* trigonal In4Te2SeS (space group P3m1): PBE+D3(BJ) V/N 31.6 Å^3/atom
* trigonal MnHgSSe (space group P3m1), at p = 1 GPa: PBEsol V/N 24.5 Å^3/atom
* Hg2PbP2 (space group P-4m2), at 6 GPa: AM05 V/N 21.0 Å^3/atom
* orthorhombic Ga2AlSb3 (space group Imm2), (001)-plane biaxial strain: +2.4%: PBE V/N 30.9 Å^3/atom